At the PBEsol level, a Zn-on-Al substitution (Zn_Al) in wurtzite aluminum nitride (q = -1) shows a Zn self-force constant along the softest principal axis of 11.0 eV/Å², a middle eigenvalue of the on-site force-constant matrix of Zn of 11.5 eV/Å² and a largest eigenvalue of the on-site force-constant matrix of Zn of 11.5 eV/Å².

At the ωB97M-V/SMD//B3LYP-D4 with no outer waters level, aqueous [SeO4]²⁻ (tetrahedral, singlet) shows a Wiberg bond index (WBI) of the Se–oxo bond of 0.96.

According to r2SCAN, interstitial Si (Siᵢ) in macedonite (PTO) has a d_min(Si–O), q = +4 of 1.68 angstrom.

At the r2SCAN level, an O atom (bonded to 2 In and 1 Ga; 3.97 Å from the defect) at interstitial H (charge +1; as a hydroxyl; nearest metals Ga at 2.4 Å, In at 2.5 Å, Zn at 2.8 Å, Ga at 2.9 Å and In at 3.4 Å) in amorphous In-Ga-Zn oxide (In:Ga:Zn = 2:2:1) (remark: not checked against measurements; a learned potential made the glass; without the cell's charged background, about 0.2 eV higher per unit of positive charge; with the core hole its sign may differ) shows an O 1s XPS binding energy shift (initial-state approximation) referenced to the mean of all O sites in the defect-free film of 0.25 eV and an initial-state oxygen 1s core-electron binding energy minus that of the same atom without the defect of -0.01 eV.

At the scalar-relativistic CCSD(T) level, an isolated pair of neutral Zn and Cs atoms (lowest electronic state found, relative to the separate atoms) (remark: not checked against measurements) shows a pair interaction energy at an interatomic distance of 1 Å of 180.3 eV, a pair interaction energy at an interatomic distance of 1.1 Å of 116.7 eV, a pair interaction energy at an interatomic distance of 1.2 Å of 77.93 eV, a pair interaction energy at an interatomic distance of 1.3 Å of 53.33 eV, a pair interaction energy at an interatomic distance of 1.4 Å of 37.14 eV and a pair interaction energy at an interatomic distance of 1.5 Å of 26.25 eV.

According to transition-state theory on optB88-vdW//r2SCAN+rVV10, the reaction [C2H3O2]* + Hf(NMe2)4 → NMe2* + [C2H3O2]Hf(NMe2)3* (Hf(NMe2)4 = tetrakis(dimethylamido)hafnium) at a full inhibitor layer of acetic acid (bound by AcOH + OH* → C2H3O2* + H2O; 4.1 per nm²) on model native oxide of Mo: a-MoO₃, 4.1 OH nm⁻² (in-plane cell area 1.46 nm², pressure of the gas 10 Pa) (remark: not checked against measurements; a lower path may exist; a structure isn't fully relaxed; from a constrained structure, not a true saddle; includes a rearrangement of the surface; one patch of a glass that a learned potential made; the product can fall back, so it assumes a further step that takes 1 s; the reference layer relaxed to a lower form; with estimated vibrations) has a common logarithm of the net per-site reaction rate in s⁻¹ at 150 °C, competition from other reactions ignored of -2.3, a common logarithm of the net per-site reaction rate in s⁻¹ at 250 °C, competition from other reactions ignored of -4.5 and a common logarithm of the net per-site reaction rate in s⁻¹ at 350 °C, competition from other reactions ignored of -6.4.

At the r2SCAN+rVV10 level, atomic N adsorbed on fluorinated wurtzite ZnO(10-10), with 11.9 F per nm² (surface concentration 0.75E14 cm-2) (remark: the surface is metastable, as it has a lower form; a bond of the surface opens) shows a distortion energy of the surface on adsorption of 3.51 eV, an interaction energy (E_int) of the distorted fragments, adsorbate and surface of -5.17 eV, a nonlocal vdW term of the adsorption energy of -0.12 eV, a ΔZPE_ads of 0.11 eV and a highest adsorbate harmonic frequency of 1098 cm⁻¹.

According to r2SCAN, interstitially incorporated Re in amorphous W₂N (relaxed from the largest voids, site-averaged) (remark: a learned potential made the glass) has a Bader partial charge of rhenium at rest, not at the saddle point of 0.20 e, a volume enclosed by the zero-flux surfaces around Re at its equilibrium site of 16.1 Å3, a m_Re at the local minimum of 0.0 Bohr magnetons and a minimum interatomic distance to Re at its resting site of 2.01 angstrom.

At the r2SCAN+rVV10//rev-vdW-DF2 level, Ir(111) slab with a CHC adsorbate layer (in-plane cell area 1.03 nm²) (remark: the surface itself rearranges; at best metastable in rev-vdW-DF2; lies above a mixture of thinner and denser layers in rev-vdW-DF2) shows an E_form per adsorbate (mean, 7.8 nm⁻², reference states CH₄(g), H₂(g)) of 3.55 eV.

According to HSE06, P on Sb's site in AlSb (F-43m) (neutral) has an isotropic on-site force constant of P of 9.8 eV/Å².

At the PBEsol (partly with r2SCAN force constants) + T-matrix and Boltzmann transport level, erbium on the tin site in rutile SnO₂ (charge state -1, free-carrier scattering neglected, defect concentration 1 × 10²⁰ cm⁻³, directionally averaged) (remark: the same calculation in r2SCAN missed its lab check on dopants that give free carriers; the defect's scattering is probably a little low) shows a reduction in lattice thermal conductivity at room temperature of 22 % and a 300 K thermal resistivity rise due to defects of 7.5 m K/kW.

According to r2SCAN+rVV10, MnCp2 adsorbed on hydroxylated α-Al2O3(0001), with 15.3 bridging OH per nm² (molecular adsorption, coverage 0.73 nm⁻²) (remark: not checked against measurements) has an adsorption energy, negative when adsorption is favourable of -0.74 eV.

According to PBEsol ΔSCF on r2SCAN+rVV10 geometries, a surface Si atom (bonded to 3 Co and 2 Si, and to F of the adsorbate; 0.2 Å below the adsorbate-free surface's top heavy atom) beside reacted SF4 (split into FS (on Co and Si) and 3 × F (on Si)) on pristine CoSi₂(111) terminated by a complete Si–Co–Si triple layer (areal coverage of 0.91 per square nanometer) (remark: its lab check passed, but had no case like this; other products may be lower) has a Si 2p3/2 core-electron binding energy (CEBE) from EF on a scale anchored to one measured line of 100.15 eV and an EB(Si 2p3/2) − EB(substrate Si 2p3/2) of 0.58 eV.

According to ωB97M-V//ωB97X-D3(BJ), gaseous InCl(OH)2 (name: chlorodihydroxoindium) (remark: not checked against measurements) has an IE_v of 11.58 eV, an IE_ad of 10.44 eV, a VEA of 0.57 eV, an electron affinity (adiabatic) of 1.71 eV and a vertical detachment energy of the anion of 2.90 eV.

According to PBEsol, polar orthorhombic (Pca21) ZrO₂ with Ba on 3.12% of the cation sites and compensating vacancies on 1.56% of the O sites (film orientation (111), -1% biaxial strain, Zr₃₁BaO₆₃ simulation cell, one quasi-random structure) (remark: not checked against measurements) has a mean static relative permittivity at constant strain of 25.9, a κ along the surface normal of the film (static, fixed strain) of 26.8, a mean high-frequency relative permittivity of 5.49, a static relative permittivity εr along the long axis a at constant strain of 22.5, a clamped static relative permittivity along b of 27.1 and a clamped static relative permittivity along the polar axis c of 28.0.

At the transition-state theory on rev-vdW-DF2//r2SCAN+rVV10 level, the reaction [C6H4N3]* + MoCl5 → Cl* + [C6H4N3]MoCl4* at a full inhibitor layer of benzotriazole (bound by benzotriazole → C6H4N3* + ½ H2; 5.0 per nm²) on clean TiN(100) (in-plane cell area 1.78 nm², pressure of the gas 10 Pa) (remark: not checked against measurements; a structure isn't fully relaxed; from a constrained structure, not a true saddle; its electronic state is in doubt; the adsorbed precursor is ionized, so this holds only at about one per cell; with estimated vibrations) shows a log10 of the rate constant from the adsorbed state in s⁻¹ at 400 °C of -38.5.

According to transition-state theory with Eckart tunneling on r2SCAN-D4//ωB97X-D3(BJ), the protonolysis channel of the gas-phase WF₆ + (CH₃)₂NNH₂ reaction leading to W(CH₃N(CH₃)NH)F₅ + HF (remark: the same calculation in ωB97M-V missed its lab check on rates) has a log₁₀ of the second-order rate constant (cm³ molecule⁻¹ s⁻¹) in the infinite-pressure limit at 100 °C of -23.3, a log₁₀ of the second-order rate constant (cm³ molecule⁻¹ s⁻¹) in the infinite-pressure limit at 200 °C of -21.7, a log₁₀ of the second-order rate constant (cm³ molecule⁻¹ s⁻¹) in the infinite-pressure limit at 300 °C of -20.6 and a log₁₀ of the second-order rate constant (cm³ molecule⁻¹ s⁻¹) in the infinite-pressure limit at 400 °C of -19.7.

According to r2SCAN+rVV10, polar orthorhombic (Pca21) HfO₂ with Sc on 18.8% of the cation sites and compensating vacancies on 4.69% of the O sites (stress-free, Hf₂₆Sc₆O₆₁ SQS supercell, one configuration) (remark: the polar phase is strongly distorted; a more distorted form of the stress-free polar phase is lower) has a crystallographic density of 9.275 g/cm³ and an effective polar phonon wavenumber of 268 cm⁻¹.

According to HISS, H at an interstitial site in amorphous In-Ga-Zn oxide (In:Ga:Zn = 1:1:4 at. ratio) (realization no. 4 of the 156-atom cell) (remark: a learned potential made the glass; the activation energy is too high, to judge by measurements) has a percolation threshold energy for long-range hopping above the most stable site, charge state +1 of 1.41 eV.

According to ωB97M-V//ωB97X-D3(BJ), the gas-phase dissociation Ta(NtBu)Cl3⁺ → Ta(NtBu)Cl2 + Cl⁺ (remark: not checked against measurements) has a ΔE_diss(0 K) of 8.77 eV.

According to rev-vdW-DF2, the BC(a) → B(a) + C(a) step on the Al₃Ta(110) slab terminated by Al has a transition-state B–C bond length for the bond being broken of 2.62 angstrom, an absolute value of the transition-state imaginary frequency, frozen slab of 212 cm⁻¹, a q_Bader(ads) at the TS of -4.15 e and a ΔE_ZPE‡ for the forward reaction of -0.05 eV.

According to HSE06, O interstitial in an amorphous In-Zn mixed oxide (In:Zn = 1:3 by moles of metal) (mean over 6 sites with 2 In + 2 Zn around the defect's anion, Fermi level at the conduction band minimum, against ½O2) (remark: a learned potential made the glass; not checked against measurements, and a related check on crystals missed) has a defect formation energy E^f[X^q] for q = -2 of -0.25 eV.

At the HSE06 level, H at an interstitial site in amorphous In-Ga-Zn oxide (In:Ga:Zn = 5:1:6 at. ratio) (structure 3, 162 atoms per cell, EF = EC, μ = ½E(H₂)) (remark: a learned potential made the glass; not checked against measurements) shows a site-minimum formation energy, charge +1 of -1.41 eV and a most-stable-site formation energy (charge -1, only hydridic H counted at -1) of 0.84 eV.

According to r2SCAN-D4//ωB97X-D3(BJ), the gas-phase reaction Ru(tmm)(CO)2 + Si(NH2)(OSiH3)3 → RuH(NHSi(OSiH3)3)(tmm)(CO)2 (second reactant: a molecular model of an amino group on oxide; surface modeled: silicon oxynitride; tmm: trimethylenemethane) (remark: not checked against measurements; the pair has a much lower bound form, so the molecule may stay on the site instead; a species has a lower, rearranged form; a species is a high-lying triplet, not what would really form) has a molar reaction enthalpy ΔrH at T = 298 K of 119.2 kJ mol⁻¹.

At the DD-PBE0 on HSE06 geometries level, a Zr-on-Si substitution adjacent to interstitial O (Zr_Si–Oᵢ) in α-quartz silicon dioxide (No. 154) (charge +2, spin 1, about C1 symmetry, nucleus: Si with 4 O at 1.56 to 1.91 Å, 2.76 Å from the atom with the most spin) shows a Voronoi spin population of the atom of 0.020 electrons.

According to r2SCAN, wurtzite-structure GaN containing 16.7 at.% calcium and 16.7 at.% hafnium relative to total cations (stress-free, Ga₃₂Ca₈Hf₈N₄₈ SQS supercell, one configuration) (remark: the same calculation in r2SCAN+rVV10 missed its lab check) has an ε∞,⊥ of 5.76 and an extraordinary component of the high-frequency dielectric tensor, E ∥ c of 5.88.

At the harmonic transition-state theory on optB88-vdW//rev-vdW-DF2 level, the formation of cyclo[CH(SiI₂)CHCHCHCH]* and I* from cyclo[CH(SiI₃)CHCHCHCH]* on the Si termination of MnP-type RhSi(011) (lattice constants b < a < c) (remark: the same calculation in rev-vdW-DF2 missed its lab check on barriers; the barrier may be too low, as DFT didn't follow the whole path) shows a log10 of the forward rate coefficient in s⁻¹ at 200 °C of 6.3, a log10 of the forward rate coefficient in s⁻¹ at 300 °C of 7.4, a log10 of the forward rate coefficient in s⁻¹ at 400 °C of 8.2, a log10 of the reverse rate constant in s⁻¹ at 300 °C, per site at unit coverages of -10.0 and a log10 of the reaction probability per gas-surface collision at 300 °C of 0.0.

According to LC-ωPBE-D3(BJ)/SMD//B3LYP-D4, the aqueous cleavage of the Zn-O bond of Zn(OH)(H2O)2-OIn(OH)2(H2O) (a cluster model of an oxide of In, Ga, Zn or Sn, such as IGZO or ITO) by HF with H3O⁺ (3 more waters included explicitly, 1 mol dm⁻³ etchant with its components already associated, metal first takes up the new ligand) (remark: this method missed its lab check; includes the metal's uptake of water; the metal may hold too few waters; forms with a further bridge, which can be much lower, were left out) has a Gibbs free energy of the reactant complex relative to the separated reactants at 25 °C of -83.8 kJ mol⁻¹, a G(TS1) − G(separated reactants) for Zn–F formation at 25 °C of -66.2 kJ mol⁻¹, a free energy at 25 °C of the intermediate with the bond unbroken and a new non-aqua ligand on the metal centre, relative to the isolated reactants of -95.7 kJ mol⁻¹, a ΔG(isolated reactants → transition state 2) for cleavage of the Zn–O bond at 25 °C of -52.4 kJ mol⁻¹ and a product-complex free energy at 25 °C, referenced to the free reactants of -72.1 kJ mol⁻¹.

At the transition-state theory on optB88-vdW//r2SCAN+rVV10 level, the reaction Ru(PhEt)(Et-chd) → Ru(PhEt)* + Et-chd* (Ru(PhEt)(Et-chd) = (1-ethyl-1,4-cyclohexadiene)(ethylbenzene)ruthenium) at a full inhibitor layer of ethanol (bound by EtOH → C2H5O* + ½ H2; 5.7 per nm²), less one molecule per cell, on clean Ru(0001) surface (in-plane cell area 1.57 nm², pressure of the gas 10 Pa) (remark: not checked against measurements; a by-product's leaving isn't counted; from a constrained structure, not a true saddle; the inhibitors move aside, over an unknown barrier; the product can fall back, so it assumes a further step that takes 1 s; the top may be a constrained point on the way into the layer; with estimated vibrations) shows a common logarithm of the net per-site reaction rate in s⁻¹ at 150 °C, competition from other reactions ignored of -20.5, a common logarithm of the net per-site reaction rate in s⁻¹ at 250 °C, competition from other reactions ignored of -19.4 and a common logarithm of the net per-site reaction rate in s⁻¹ at 350 °C, competition from other reactions ignored of -18.6.

At the r2SCAN-D4/SMD//B3LYP-D4 level, Si nitride Si-N scission by H₃PO₄ (Si(NHSiH₃)(NH₂)₂-NH₂ cluster, aqueous phase) (3 extra explicit H2O, [etchant] = 1 M, associative pathway) (remark: this method missed its lab check) shows a Gibbs energy of the Si–O bond-forming transition state TS4 referenced to infinitely separated reactants at 25 °C of -38.9 kJ mol⁻¹, a G(INT4, adduct) − G(separated reactants) at 25 °C of -110.0 kJ mol⁻¹, a relative free energy ΔG of the Si–N bond-breaking transition state TS5 at 25 °C (separated reactants taken as zero) of -71.7 kJ mol⁻¹ and a product-complex free energy at 25 °C, referenced to the free reactants of -130.2 kJ mol⁻¹.

According to r2SCAN with semicore states, an In atom (bonded to 5 O at 2.07 to 2.32 Å) in a-InGaZnO (In:Ga:Zn = 3:1:1) (melt-quench model no. 4, without defects) (remark: such values missed their lab check, which had only other elements; a learned potential made the glass; the sign means little, as η is near 1) has a quadrupole coupling constant C_Q of ¹¹⁵In of 218 MHz.

At the r2SCAN+rVV10 level, monoclinic (P21/c) Hf0.5Zr0.5O2 with Si on 6.25% of the cation sites (clamped to the polar phase's (001) plane at +1% biaxial strain, in its own lowest orientation, one quasi-random Hf15Zr15Si2O64 cell) shows an ECN of Si of 4.4, a mean bond length at Si sites of 1.720 angstrom, an ECN of Hf of 6.5, a mean bond length at Hf sites of 2.114 angstrom, an ECN of Zr of 6.5 and a mean bond length at Zr sites of 2.126 angstrom.